We ran HSE06+D3(BJ) on S₂SnTe₂Zr (P3m1) and found that its density of states N(E) averaged over approximately EF ± 0.4 eV is 0.220 states/eV per atom.
When Ba₅MgSr₄ (P4/mmm) is calculated with DFT-PBEsol, the cell volume per atom is 53 Å^3/atom.
We ran DFT-PBEsol on CrMnO₄ (Cmcm) (remark: not the ground state; doubtful: the moment doesn't fit the electron count, so bands are partly filled on this k-mesh) and found that its largest local magnetic moment (spin contribution) is 3.580 μB.
When Co substituting for Ni in ZrNi4In (F-43m) (1 in 16) is calculated with DFT (LDA) (remark: doubtful: it includes the strain energy of another functional's geometry), the energy of substitution is 0.2 eV.
When Rh substituting for Al (site 2 of 2) in D022 VAl3 (I4/mmm) (1 in 27) is calculated with DFT-HSE06, the energy of substitution is -0.2 eV.
We ran r²SCAN+SOC on a Cl-on-S substitution (site 1 of 6) in Cd₇HgS₆Te₂ (P3m1) (1 in every 18 substituted) (remark: doubtful: it includes the strain energy of another functional's geometry) and found that its energy of substitution is 0.5 eV.
We ran DFT-PBEsol on MoW₃(100) (I4/mmm) (6.7 Å thick) and found that its vacuum work function is 4.9 eV.
We ran BEEF-vdW on C₂Ni₃Pd₃ (C2) (remark: doubtful: it includes the strain energy of another functional's geometry) and found that its enthalpy of mixing ΔH_mix from the R-3c end members Ni₃C and Pd₃C is 43.98 meV atom⁻¹.
We ran r²SCAN+D3(BJ) on a neutral H interstitial in LaInF6 (Fm-3m) (32-atom cell) and found that its net spin magnetic moment per cell is 1 μB and its largest local magnetic moment (spin contribution) is 0.912 μB.
When Al₃CuGe₂Sc₂Y(110) (Amm2) (7.6 Å thick) is calculated with MACE-MPA-0 (machine-learned potential), the surface energy γ is 1.5 J m⁻².
We ran HSEsol on Al₂La₃Sn₂ (Immm) and found that its density of states N(E) averaged over approximately EF ± 0.2 eV is 0.748 states/eV per atom.
We ran DFT-r2SCAN on a B-on-Ga substitution (site 1 of 3) in Ga₃In₃PSb₅ (Cm) (16.7% B-doped) and found that its calculated largest eigenvalue gap in the neighborhood of the Fermi level is 0.230 eV and its calculated ε(lowest unoccupied) − ε(highest occupied) is 0.230 eV.